Calculated properties

NiRu3P2 in Pmc2_1 by DFT (r2SCAN) -> absorption of a small sphere in water (400 to 700 nm) 12 μm²/μm³, absorption of a small sphere in water (700 to 1350 nm) 4.8 μm²/μm³